Formula  Symmetry  Method  Result
Sc₃Pt₂Ga₉  Immm, orthorhombic  r2SCAN  unscreened free-electron (Drude) plasma energy 3.87 eV; minimum unscreened plasma energy over polarizations 2.53 eV; lowest plasmon frequency 15.07 eV; solar-weighted absorptance of an optically thick sample 42 %; daylight transmission at 10 nm thickness 17 %; spectral width of the hyperbolic regime 0.00 eV
Zr₂TaSe₆  C2/m, monoclinic  r2SCAN+rVV10  unscreened free-electron (Drude) plasma energy 2.64 eV; minimum unscreened plasma energy over polarizations 1.00 eV; lowest plasmon frequency 0.88 eV; extent of the optically clear region above the plasmon energy 0.03 eV; solar-weighted absorptance of an optically thick sample 63 %; daylight transmission at 10 nm thickness 45 %
Ti₆PtSn  Pm-3, cubic  r2SCAN  unscreened free-electron (Drude) plasma energy 2.43 eV; lowest plasmon frequency 17.05 eV; −Re(ε)/Im(ε) at a wavelength of 633 nm 0.63; solar-weighted absorptance of an optically thick sample 37 %; daylight transmission at 10 nm thickness 28 %; interband ε2 averaged over 800–2500 nm 55
SrLa₂Si₆  P6/mmm, hexagonal  r2SCAN  unscreened free-electron (Drude) plasma energy 5.35 eV; minimum unscreened plasma energy over polarizations 3.48 eV; lowest plasmon frequency 13.91 eV; −Re(ε)/Im(ε) at a wavelength of 633 nm 0.99; solar-weighted absorptance of an optically thick sample 35 %; daylight transmission at 10 nm thickness 40 %
LaMoRuP₂  I-4m2, tetragonal  r2SCAN  unscreened free-electron (Drude) plasma energy 3.58 eV; minimum unscreened plasma energy over polarizations 3.12 eV; lowest plasmon frequency 16.78 eV; solar-weighted absorptance of an optically thick sample 49 %; daylight transmission at 10 nm thickness 27 %; spectral width of the hyperbolic regime 0.00 eV
Nb₅Au₂  I4/mmm, tetragonal  r2SCAN  unscreened free-electron (Drude) plasma energy 4.97 eV; minimum unscreened plasma energy over polarizations 3.34 eV; lowest plasmon frequency 11.64 eV; solar-weighted absorptance of an optically thick sample 38 %; daylight transmission at 10 nm thickness 18 %; spectral width of the hyperbolic regime 0.00 eV
ErFe₂Ge₂  I4/mmm, tetragonal  r2SCAN  unscreened free-electron (Drude) plasma energy 3.95 eV; minimum unscreened plasma energy over polarizations 3.73 eV; lowest plasmon frequency 16.70 eV; −Re(ε)/Im(ε) at a wavelength of 633 nm 0.05; solar-weighted absorptance of an optically thick sample 48 %; daylight transmission at 10 nm thickness 32 %
Pd₂Au₃Zn₄  C2/m, monoclinic  r2SCAN  unscreened free-electron (Drude) plasma energy 7.35 eV; minimum unscreened plasma energy over polarizations 6.37 eV; −Re(ε)/Im(ε) at a wavelength of 633 nm 1.5; solar-weighted absorptance of an optically thick sample 26 %; daylight transmission at 10 nm thickness 43 %; spectral width of the hyperbolic regime 0.00 eV
LaV₂Al₂₀  Fd-3m, cubic  r2SCAN  unscreened free-electron (Drude) plasma energy 2.85 eV; lowest plasmon frequency 15.93 eV; −Re(ε)/Im(ε) at a wavelength of 633 nm 0.55; solar-weighted absorptance of an optically thick sample 28 %; daylight transmission at 10 nm thickness 16 %; interband ε2 averaged over 800–2500 nm 93
Sr₃Pd₂In₉  Immm, orthorhombic  r2SCAN  unscreened free-electron (Drude) plasma energy 3.41 eV; minimum unscreened plasma energy over polarizations 3.13 eV; lowest plasmon frequency 11.38 eV; −Re(ε)/Im(ε) at a wavelength of 633 nm 0.22; solar-weighted absorptance of an optically thick sample 38 %; daylight transmission at 10 nm thickness 23 %
Mg₃ZrCd₄  P4/mmm, tetragonal  r2SCAN  unscreened free-electron (Drude) plasma energy 4.75 eV; minimum unscreened plasma energy over polarizations 4.18 eV; lowest plasmon frequency 10.72 eV; −Re(ε)/Im(ε) at a wavelength of 633 nm 0.24; solar-weighted absorptance of an optically thick sample 38 %; daylight transmission at 10 nm thickness 20 %
Y₃IrPd₂In₃  P-62m, hexagonal  r2SCAN  unscreened free-electron (Drude) plasma energy 3.81 eV; minimum unscreened plasma energy over polarizations 3.51 eV; lowest plasmon frequency 12.79 eV; solar-weighted absorptance of an optically thick sample 43 %; daylight transmission at 10 nm thickness 32 %; spectral width of the hyperbolic regime 0.00 eV
La₆RhIr₂Pd  R3, rhombohedral  r2SCAN  unscreened free-electron (Drude) plasma energy 2.28 eV; lowest plasmon frequency 10.59 eV; solar-weighted absorptance of an optically thick sample 48 %; daylight transmission at 10 nm thickness 31 %; spectral width of the hyperbolic regime 0.00 eV; interband ε2 averaged over 800–2500 nm 33
Ta3Nb4Zn  P4/mmm  r2SCAN  unscreened free-electron (Drude) plasma energy 5.64 eV; minimum unscreened plasma energy over polarizations 3.83 eV; lowest plasmon frequency 20.29 eV; −Re(ε)/Im(ε) at a wavelength of 633 nm 0.35; solar-weighted absorptance of an optically thick sample 34 %; daylight transmission at 10 nm thickness 23 %
LaAu₂Al₄Ge  P4/nmm, tetragonal  r2SCAN  unscreened free-electron (Drude) plasma energy 4.07 eV; minimum unscreened plasma energy over polarizations 3.05 eV; lowest plasmon frequency 14.53 eV; solar-weighted absorptance of an optically thick sample 45 %; daylight transmission at 10 nm thickness 24 %; spectral width of the hyperbolic regime 0.00 eV
Ca₂Pt₃AuZn₄  P-4m2, tetragonal  r2SCAN  unscreened free-electron (Drude) plasma energy 4.72 eV; lowest plasmon frequency 10.40 eV; −Re(ε)/Im(ε) at a wavelength of 633 nm 0.45; solar-weighted absorptance of an optically thick sample 33 %; daylight transmission at 10 nm thickness 26 %; spectral width of the hyperbolic regime 0.00 eV